DFT results

PBEsol predicts that rock salt ZrN in #225 has a net magnetic moment μ of 0.00 μB per atom. r²SCAN+rVV10 gives the Ti6O (10-10)/hexagonal MoTe2 (0001) interface a d_min (film–substrate) of 2.61 Å and an interfacial dipole of -0.992 eV. r²SCAN+rVV10 predicts that the BaHfN2 (001)/NaYS2 (10-14) interface has a work of separation per unit area of 0.983 J/m², a d_min (film–substrate) of 2.55 Å and an interfacial dipole of -3.24 eV. HSE06 with spin-orbit coupling where it matters, at 300 K gives orthorhombic MgB2O4 in #60 a m*_DOS,e (HSE06) of 0.50 m_e. r²SCAN+rVV10 with HSE06 band edges predicts that Fm-3m Ag(100) on I-4 ZnAl2Se4(001) (remark: this method failed a lab check: a barrier's change between two metals on one substrate) has an n-type Schottky barrier of 1.62 eV and a p-type Schottky barrier of 1.61 eV. HSE06 with r²SCAN's spin-orbit shift predicts that a vertical ZrSSe/MoSTe heterostructure of monolayers (remark: unreliable, as it has next to no gap) has a calculated bandgap of MoSTe of 1.49 eV and a calculated bandgap of ZrSSe of 1.38 eV. r²SCAN with HSE06 band edges predicts that a-HfO2 with a Lu3Si metal gate (remark: a learned potential made the glass; doubtful) has a p-type Schottky barrier of 4.55 eV. r²SCAN+rVV10 gives Im-3m Na(110) on Cmcm Fe3Al2Si4(010) a d_min (film–substrate) of 2.83 Å. r²SCAN+rVV10 with HSE06 band edges predicts that RbDyO2 (10-14) grown on CuGaSe2 (101) (remark: 4f levels left out) has a VBO (RbDyO2 − CuGaSe2) of -1.03 eV and a CBO (RbDyO2 − CuGaSe2) of 2.65 eV. r²SCAN+rVV10 predicts that the AgScO2 (01-12)/PbS (100) interface has a work of separation per unit area of 0.618 J/m², a d_min (film–substrate) of 2.44 Å and an interfacial dipole of -0.132 eV. r²SCAN+rVV10 gives the WN (10-10)/MgB7 (010) interface a d_min (film–substrate) of 1.54 Å and an interfacial dipole of 1.65 eV. r²SCAN+rVV10 predicts that Fm-3m LuS(100) on Pnma YScO3(100) has a d_min (film–substrate) of 2.13 Å and an interfacial dipole of -0.174 eV. r²SCAN+rVV10 gives the Cd (0001)/cubic C (111) interface a d_min (film–substrate) of 2.36 Å and an interfacial dipole of -1.11 eV. r²SCAN+rVV10 gives the In (110)/Ni (110) interface, coincidence cell 4 a work of separation per unit area of 2.83 J/m², a d_min (film–substrate) of 2.56 Å and a Φ(In) − Φ(Ni) of -0.137 eV. r²SCAN+rVV10 gives the Pb2ZrTiO6 (100) [perovskite (110)]/CuInSe2 (110) interface a work of separation per unit area of 0.790 J/m², a d_min (film–substrate) of 1.98 Å and an interfacial dipole of -1.60 eV. r²SCAN+rVV10 gives the TiB (001)/FeNi (101) interface a work of separation per unit area of 4.25 J/m², a d_min (film–substrate) of 2.04 Å and a Φ(TiB) − Φ(FeNi) of -1.44 eV. r²SCAN predicts that tetragonal Ta2Si in #140 has a r²SCAN adhesion energy per unit area on aluminum (111) of 3.77 J/m². r²SCAN+rVV10 with HSE06 band edges gives ZnGa2O4 (110) grown on Ge (110), coincidence cell 2 a VBO (ZnGa2O4 − Ge) of -3.78 eV and a CBO (ZnGa2O4 − Ge) of -0.0288 eV. r²SCAN+rVV10 with HSE06 band edges predicts that Cr3C (011) on a MgSiN2 (010) substrate, coincidence cell 3 (remark: this method failed a lab check: a barrier's change between two metals on one substrate) has an n-type Schottky barrier of 2.50 eV and a p-type Schottky barrier of 3.09 eV. HSE06 with spin-orbit coupling where it matters, at 300 K gives monoclinic CdTeI in #12 a m*_DOS,e (HSE06) of 0.48 m_e. r²SCAN+rVV10 gives the YbHg (100)/bcc W (100) interface a work of separation per unit area of 2.88 J/m², a d_min (film–substrate) of 2.90 Å and a Φ(YbHg) − Φ(W) of -1.04 eV. r²SCAN+rVV10 gives the InGaP2 (100) [zincblende (110)]/ZnSnAs2 (110) interface a work of separation per unit area of 1.71 J/m², a d_min (film–substrate) of 2.35 Å and an interfacial dipole of 0.195 eV. r²SCAN+rVV10 predicts that Re (0001)/zircon-type ZrSiO4 (100) has a vertical distance across the interface of 2.08 Å. r²SCAN+rVV10 with HSE06 band edges gives FeP2 (010) grown on monoclinic Ga2O3 (100) a VBO (FeP2 − Ga2O3) of 2.69 eV and a CBO (FeP2 − Ga2O3) of 0.132 eV. r²SCAN+rVV10 gives the Rb2PbCl6 (110)/BaSnO3 (110) interface a work of separation per unit area of 0.833 J/m², a d_min (film–substrate) of 2.09 Å and an interfacial dipole of -0.214 eV. r²SCAN+rVV10 gives 1L antimonene/graphite a rigid work of separation of 0.250 J/m², an out-of-plane spacing between the 2D layer and the electrode of 3.68 Å, a work function Φ of the contact of 4.31 eV and a change in E_vac after adding the 2D layer of 0.326 eV. r²SCAN+rVV10 predicts that I4/mmm Ba2ZnN2(110) on I-42d CuInSe2(101) has a work of separation per unit area of 1.20 J/m², a d_min (film–substrate) of 2.16 Å and an interfacial dipole of -2.57 eV. HSE06 + SOC gives In0.4375Ga0.5625P/GaAs0.875Sb0.125 on AlAs(110) a CBO (GaAs0.875Sb0.125 − In0.4375Ga0.5625P) of -0.183 eV, a VBO (In0.4375Ga0.5625P − GaAs0.875Sb0.125) of -0.658 eV, a calculated bandgap of In0.4375Ga0.5625P of 1.90 eV and a calculated bandgap of GaAs0.875Sb0.125 of 1.06 eV. r²SCAN+rVV10 with HSE06 band edges gives Pt (001)/rock salt-type NaF (110) an n-type Schottky barrier of 4.10 eV. r²SCAN+rVV10 gives Pmmn CuTe(001) on F-43m AlAs(110) a d_min (film–substrate) of 3.01 Å and an interfacial dipole of -0.489 eV. r²SCAN+rVV10 gives the RhTe (10-10)/CaI2 (0001) interface a d_min (film–substrate) of 3.92 Å and an interfacial dipole of 0.187 eV. r²SCAN predicts that a-HfO2 with an AuRu metal gate (remark: a learned potential made the glass) has a metal work function after separation from the dielectric of 4.86 eV and an unrelaxed work of adhesion of 0.593 J/m².